According to HSE06 on r2SCAN geometries, an O atom (bonded to 3 Ga at 1.84 to 1.89 Å) (the higher in coupling of 2 such) in a-Ga-Zn-O (cation ratio Ga:Zn = 2:1) (quenched structure 3, no defects) (remark: such values missed their lab check; a learned potential made the glass) has a C_Q(¹⁷O) of 6.09 MHz. According to harmonic transition-state theory on rev-vdW-DF2, the reaction Co(cyclo[CCHCHCHCH])* → Co* + cyclo[CCHCHCHCH]* on Co(0001) (remark: this method missed its lab check on barriers; an adsorbate's ring lies on the surface, and has nearly left its metal; the saddle has no imaginary mode on a rigid slab) has a log10(k_1/s⁻¹), forward step, T = 200 °C of 4.8, a log10(k_1/s⁻¹), forward step, T = 300 °C of 6.1 and a log10(k_1/s⁻¹), forward step, T = 400 °C of 7.1. According to HSE06 ΔSCF on r2SCAN+rVV10 geometries, a surface Zn atom (bonded to 4 O, and to Cl of the adsorbate; 1.2 Å below the adsorbate-free surface's top heavy atom; one of 2 alike) beside reacted Cl2 (split into Cl (on Zn) and Cl (on O and Zn)) on (0001) face of wurtzite-structure ZnO after hydroxylation, carrying 5.6 OH bridges per nm² (surface coverage 0.92 nm⁻²) (remark: its lab check passed, but had no case like this; the slab has an unscreened polarization field; the slab's own field lowers the top's lines by roughly 0.2 eV against the substrate's; its calibration, in a metal, may not carry over; other products may be lower) has an E_B(Zn 2p3/2) (adsorbate-free surface E_vac = 0, calibrated to one experimental line) of 1024.29 eV. According to DFT-HSE06, an Al atom (bonded to 5 O at 1.79 to 1.90 Å; 2.3 Å from the defect's centre; 0.8 Å into the amorphous Al2O3 from the interface) at an O vacancy (charge -1; spin moment 1 μB; at the interface) in a stack of o-Hf0.5Zr0.5O2(100) on a-Al2O3 (remark: one small model of the interface; the alloy is an ordered stand-in) has an Al IAO charge (ground state) of 1.14 e. At the PBEsol on HSE06 geometries level, the Li–Hf complex (Li_i–Hf_Si) in low quartz (SiO2) (charge 0, spin 1/2, about C2 symmetry, nucleus: Hf with 4 O at 1.94 to 2.05 Å, part of the defect and with the most spin) (remark: hardly checked against measurements for such a metal; this charge is never the stable one; the orbital term is left out, and may be large; the isotropic part lacks core polarization) shows an A_iso(¹⁷⁷Hf) of 695 MHz and a ¹⁷⁷Hf dipolar HFC A_dip (A∥ = A_iso + 2A_dip) of 3.76 MHz. According to RPBE on r2SCAN geometries, Cr on Ta's site in Ta2N in P-31m (rich limits set by the pure elements or spontaneous vacancies, ignoring other compounds) (remark: not checked against measurements) has a solution energy of Cr under Ta-rich conditions, relative to bulk Cr of 1.32 eV and a solution energy of Cr under N-rich conditions, relative to bulk Cr of 0.14 eV. According to DFT-r2SCAN, a H interstitial defect (H_i) in ZnTe (charge +1, C3v symmetry, local vibrational mode: the highest of 2, mainly a stretch of Te-H) has a vibrational frequency in the harmonic approximation of 1940 1/cm, a harmonic vibrational frequency (64-site supercell, single k-point) of 1942 1/cm and a wavenumber ν̃ in the harmonic approximation for ²H on the defect's H site of 1377 1/cm. According to rev-vdW-DF2//r2SCAN+rVV10, the reaction O-H* + O-Mg(OH)* → (O)2Mg* + H2O (condensation; following O-H* + MgCp2 → O-Mg(C5H5)* + CpH and then O-Mg(C5H5)* + H2O → O-Mg(OH)* + CpH; the grafted Mg is bonded to two O and one OH of the surface) on hydroxylated m-HfO2(-111) with 2.3 terminal and 2.3 bridging OH per nm² (in-plane supercell area of 1.31 nm²) (remark: not checked against measurements) has a reaction energy to the separated products of 2.48 eV, an E_adsorbed products − E_reactants, before desorption of 1.27 eV and an energy required to desorb the gaseous product of 1.21 eV. At the transition-state theory on rev-vdW-DF2//r2SCAN+rVV10 level, the etch step (*Si)2Si(OH)2 + H2O(g) + H2O(g) → (*Si)Si(OH)3 + *SiH + H2O(g) (H2O breaking the Si-Si back bond, with a second H2O as the proton's relay; once the site has reacted with 1 H2O) on Si0.5Ge0.5(100)-(2×1), with one H on each dimer atom (at the Si that starts bonded to O at 1.64, O at 1.65, Si at 2.36 and Si at 2.36 Å, whose 2.36 Å bond breaks, 1.22 nm² cell) (remark: r2SCAN+rVV10 missed its lab check on barriers; one random arrangement of the alloy) shows a log10 of the forward rate constant (s⁻¹) at 25 °C, starting from the adsorbed reactant of -13.2, a log10 of the forward rate constant (s⁻¹) at 250 °C, starting from the adsorbed reactant of -2.8 and a log10 of the forward rate constant (s⁻¹) at 600 °C, starting from the adsorbed reactant of 2.6. According to ωB97M-V/SMD//B3LYP-D4, the second intermediate of In-O bond cleavage by H2O2 (O-O bond intact) in water, computed on the InF2(H2O)-OIn(OH)2(H2O) cluster model of In2O3 (3 further explicit waters, etchant at 1 mol/L, a path on which the metal first binds the new group; at this point: with the bond whole and a new group other than water on the metal) has a Wiberg bond index of the In–O bond to the leaving group of 0.37, an intrinsic atomic orbital partial charge on the central indium atom of 1.60 e and an IAO charge q(O) of the leaving atom of -0.90 e. At the HSE06 (relaxed in HSE06) level, N on O's site in amorphous InGaZnO4 (at an O site originally bonded to Ga at 1.92 Å, Zn at 2.00 Å, Ga at 2.11 Å, In at 2.25 Å) (remark: a learned potential made the glass; not checked against measurements, and a related check on crystals missed; one site in one model; includes a lasting rearrangement of the glass) shows a (0/-1) level's depth below the conduction band minimum of 1.33 eV and a (0/-1) level relative to the valence band maximum of 1.13 eV. According to r2SCAN molecular dynamics, a recoiling Ga atom in GaN in P63mc (wurtzite structure, bonded to 4 N, 192-atom cell at 0 K, kicked about 3° off [10-10], 59° from pointing at a bonded neighbour, on a line that passes 0.6 Å from the N atom 3.7 Å ahead) has a greatest distance of the primary recoil atom from its original site for an initial kinetic energy of 11.9 eV of 1.87 Å, a greatest distance of the primary recoil atom from its original site for an initial kinetic energy of 14.3 eV of 2.03 Å, a greatest distance of the primary recoil atom from its original site for an initial kinetic energy of 17.2 eV of 2.20 Å, a greatest distance of the primary recoil atom from its original site for an initial kinetic energy of 20.6 eV of 2.41 Å, a greatest distance of the primary recoil atom from its original site for an initial kinetic energy of 24.8 eV of 2.70 Å and a greatest distance of the primary recoil atom from its original site for an initial kinetic energy of 29.7 eV of 3.06 Å. At the DFT-r2SCAN level, an O atom (bonded to 1 In, 1 Ga and 2 Zn; 2.96 Å from the defect) at interstitial H (charge +1; as a hydroxyl; nearest metals In at 2.4 Å, Zn at 2.5 Å, In at 2.6 Å, In at 2.7 Å and In at 3.0 Å) in a-InGaZnO (In:Ga:Zn = 5:1:6) (remark: not checked against measurements; a learned potential made the glass; without the cell's charged background, about 0.2 eV higher per unit of positive charge; with the core hole its sign may differ) shows an initial-state O 1s core-level binding energy shift relative to the O average in the defect-free film of 0.74 eV and a ΔE_B(O 1s, initial state) with respect to the same site in the defect-free cell of 0.04 eV. According to DFT-r2SCAN, an O atom (bonded to 1 In and 2 Ga; 3.15 Å from the defect) at interstitial H (charge +1; as a hydroxyl; nearest metals Ga at 2.4 Å, Ga at 2.5 Å, In at 2.5 Å, Ga at 2.6 Å and In at 2.8 Å) in a-In-Ga-O (cation ratio In:Ga = 1:2) (remark: such values missed their lab check; a learned potential made the glass) has a C_Q(¹⁷O) of 5.69 MHz and an EFG asymmetry parameter η of 0.30. At the LAK on r2SCAN geometries level, a Ga atom (bonded to 4 O; 3.12 Å from the defect) at an O vacancy holding one H (charge +1; as H on metal; the missing O was bonded to 3 Ga; nearest metals Ga at 1.8 Å, Ga at 2.3 Å, Ga at 3.1 Å, Zn at 3.1 Å and Ga at 3.5 Å) in amorphous Ga-Zn oxide (Ga:Zn = 5:1) (remark: such values missed their lab check; a learned potential made the glass) shows a ⁷¹Ga quadrupole coupling C_Q (eQV_zz/h) of 35.5 MHz. According to PBEsol ΔSCF on r2SCAN+rVV10 geometries, a surface Ti atom (bonded to 5 O, and to S of the adsorbate; 0.7 Å below the adsorbate-free surface's top heavy atom) beside intact adsorbed EtSH on clean anatase TiO2(101) surface (surface coverage 0.86 nm⁻²) (remark: its lab check passed, but had no case like this; its calibration, in a metal, may not carry over; less sure for a transition metal in a compound) has an E_B(Ti 2p3/2) (adsorbate-free surface E_vac = 0, calibrated to one experimental line) of 462.88 eV. At the PBEsol on HSE06 geometries level, substitutional Ta on the Al site (Ta_Al) in AlN (charge +1, spin 1/2, about Cs symmetry, nucleus: Al with 4 N at 1.87 to 1.91 Å, 3.03 Å from the atom with the most spin) (remark: the isotropic part lacks core polarization) shows a ²⁷Al isotropic hyperfine coupling constant of 46.1 MHz and a ²⁷Al anisotropic hyperfine constant b (A∥ = a + 2b) of 1.01 MHz. At the LAK on r2SCAN geometries level, substitutionally Si-doped Zn2SnO4 (P4122) (25% of Sn sites, 3.1×10²¹ cm⁻³) (without spin-orbit coupling, periodic arrangement of neutral dopant atoms, undoped bulk r2SCAN cell dimensions) (remark: not checked against measurements) shows a change in energy with doping of the lowest level arising from valence band edge splitting of -0.017 eV, a weight of the lowest split VBM level in the spectral function of 28 %, a shift caused by doping in the second lowest of the levels split from the top of the valence band of 0.073 eV, a weight of the second-lowest split VBM level in the spectral function of 45 %, an energy shift with doping of the third-lowest level split from the valence band edge of 0.263 eV and a percentage spectral weight of the third-lowest split VBM level of 19 %. At the rev-vdW-DF2//r2SCAN+rVV10 level, the etch step *RuF4 + *F → RuF5(g) (the Ru is an adatom, and takes F from the terrace) on Ru(10-10) with 1.1 F per nm² on its terrace (0.92 nm² cell) (remark: not checked against measurements; its electronic state is in doubt; other bonds change too; r2SCAN+rVV10's magnetism here may be an artefact; the open-shell product is less sure) shows an overall energy barrier, desorption included (largest energy rise from any state to any later state) of 6.15 eV. According to optB88-vdW//rev-vdW-DF2, the elementary reaction SiH3CH3* → SiH2CH3* + H* on the Si-terminated (111) surface of C54-phase TiSi2 at a preadsorbed Ti coverage of 17.6 nm⁻² (in-plane cell area 1.36 nm²) (remark: the same calculation in rev-vdW-DF2 missed its lab check on clean surfaces' barriers; the program warned about an electronic state) has an apparent activation barrier, referenced to the gas-phase reactant of -2.08 eV. At the DFT-HSE06 level, Ca on Ga's site in GaAl7N8 in Cm (an ordered alloy) (remark: a lower state may be missing; a further charge may be stable; not checked against measurements) shows a most positive stable charge state of 1 e and a lowest value of q among the stable charge states of -1 e. According to DFT-r2SCAN, B on Si's site next to B on Si's site in 3C-SiC in F-43m (3C polytype, charge -1, Cs symmetry, atom: the defect's B with the longer distance to its nearest C, with 4 C as neighbours) has an Einstein frequency along the stiffest axis (all other atoms fixed) of 686 1/cm, a second-highest vibrational wavenumber from the single-atom partial Hessian (all other atoms frozen) of 618 1/cm and a lowest principal Einstein frequency of the atom with the rest of the lattice held fixed of 538 1/cm. At the ωB97M-V/SMD//B3LYP-D4 level, Si–O bond scission in SiH(GeH3)2-OH, a molecular model of SiGe, via acidic hydrolysis with H3O⁺ in water (3 extra explicit H2O, [etchant] = 1 M, associative pathway) (remark: this method missed its lab check; probably too high, as the hydronium must stay beside the bond) shows an activation free energy at 25 °C (largest rise from the reactants or any earlier minimum) of 54.3 kJ mol⁻¹, a log10(k_Eyring/s⁻¹) per bond at 25 °C with 1 mol/L etchant of 3.3 and a common logarithm of the per-bond second-order rate constant k_2 in L mol⁻¹ s⁻¹ (Eyring theory, 25 °C, infinite dilution) of 3.3. According to harmonic transition-state theory on rev-vdW-DF2, the dissociation of adsorbed BHI2 into adsorbed BHI and I on Mo(111) (remark: this method missed its lab check on barriers; the saddle is mainly another motion than the bond's breaking; a reactant or product has no intact minimum; further bonds break past the saddle) has a log10(k_1/s⁻¹), forward step, T = 200 °C of 12.2, a log10(k_1/s⁻¹), forward step, T = 300 °C of 12.2, a log10(k_1/s⁻¹), forward step, T = 400 °C of 12.2 and a base-10 logarithm of the reactive sticking coefficient at 300 °C of 0.0. At the r2SCAN+rVV10 level, the etch step (*C)2(*CH)CH + NF2(g) → (*C)2(*CH)C• + NHF2(g) (NF2• taking H) on dimer-reconstructed diamond(100)-(2×1) capped with one H per dimer atom (simulation cell of 1.01 nm²) (remark: not checked against measurements; the product is barely a minimum) shows a reaction energy from separated reactants to adsorbed products of 0.82 eV and an E_des of the gaseous product of 0.50 eV. According to B3LYP-D4/C-PCM with no outer waters, aqueous-phase [Ga(C6H19N4)(OH)(H2O)2]3+ (octahedral, singlet, ligand bound by 3 amine N, protonated at amine N; ligand, in any protonation state: triethylenetetramine) has a highest harmonic vibrational frequency of 3807 1/cm. At the DFT (LDA) level, BaTiO3 perovskite ((001) epilayer with 0% biaxial strain, sp. gr. R3m, pseudocubic a ≤ b) (remark: the same calculation in r2SCAN+rVV10 missed its lab check; the cell is polar, so this may be a frozen ferroelectric's response; r2SCAN+rVV10 missed a lab check of how strain shifts anatase's soft mode) shows a fractional soft-mode contribution to ε_ion along a of 0.76 and a b-axis soft-mode contribution normalized to the b-axis ionic dielectric constant of 0.76. According to r2SCAN+rVV10, Zn-Sn co-doped wurtzite GaN with 25% Zn and 25% Sn on the cation sites (zero pressure, single Ga24Zn12Sn12N48 SQS realization, uniform (no nucleation or domain walls) switching through the layered hexagonal structure) has a transition-state volume per cation of 24.20 Å^3, a (c/a)_TS of 1.407 and a computed VBM–CBM gap (at the transition state) of 0.2 eV. At the r2SCAN ΔSCF on r2SCAN+rVV10 geometries level, a surface Ge atom (bonded to 3 Ge, and to C of the adsorbate; 0.4 Å below the adsorbate-free surface's top heavy atom) beside the adsorbed product of the step AlMe3 → AlMe2* + Me* on bare Ge(100) p(2×2) surface with tilted dimers (surface coverage 0.78 nm⁻²) (remark: its lab check passed, but had no case like this; a 3p hole stands in for the 3d one; the product may have lower forms) shows an E_B(Ge 3d5/2) (adsorbate-free surface E_vac = 0, calibrated to one experimental line) of 33.85 eV, a Ge 3d5/2 binding energy shift relative to the substrate peak of 0.05 eV, an initial-state component of the Ge 3d5/2 binding energy shift with respect to the substrate line of -0.11 eV and a screening component of the substrate-referenced germanium 3d5/2 binding-energy shift of 0.16 eV. At the one-shot HSE06 on r2SCAN+rVV10 orbitals and geometries level, a t-ZrO2 (101) slab in vacuum (P42/nmc, 6 cation layers) (indexed on a 3.6 × 3.6 × 5.2 Å cell, bare, doped with 1 Nb for Zr and 1 N for O per 45 Å² cell, dopants in the middle layers) (remark: not checked against measurements) shows a Nb dopant solution energy vs. monoclinic NbON taken in and monoclinic ZrO2 expelled of 0.594 eV per Nb. At the PBEsol ΔSCF on HSE06+D3(BJ) geometries level, an S atom (bonded to 3 Mo at 2.36 to 2.37 Å; 3.2 Å from the defect's centre; 1.4 Å into the monolayer MoS2 from the other interface) at an S vacancy (charge -2; spin moment 2 μB; 1.6 Å into the monolayer MoS2 from the interface) in a stack of a-Al2O3/1L-MoS2 heterostructure (remark: atoms' shifts narrowly missed their lab check; one small model of the interface) shows an initial-state part of the S 2p shift (relative to the mean line inside the monolayer MoS2 without the defect) of -1.14 eV and a final-state (screening) part of the S 2p shift (relative to the mean line inside the monolayer MoS2 without the defect) of 0.20 eV. According to r2SCAN+rVV10 on r2SCAN geometries, one impact of a neutral 15 eV Ar atom on initially bare Cu(111), after adding 9.1 Cl per nm² (incident along the normal, aimed at a point 0.1 Å from the middle of the widest gap between the top atoms, on a line that passes 0.09 Å from Cu 0.5 Å below the top and 1.39 Å from Cu 2.5 Å below the top, slab at 0 K, at the moment of the greatest force on the projectile) (remark: not checked against measurements; one trajectory, not a mean) has a potential energy change ΔE_pot from the resting slab and far-off projectile of 10.00 eV.